Q: What does PBEsol give for high-temperature tetragonal NbPO5?
A: The cell parameter a is 6.445 Å, the unit-cell parameter c is 4.060 Å, the ρ is 4.015 g/cm3, the nearest-neighbor distance averaged over all atoms is 1.603 Å and the closest atom–atom distance is 1.535 Å.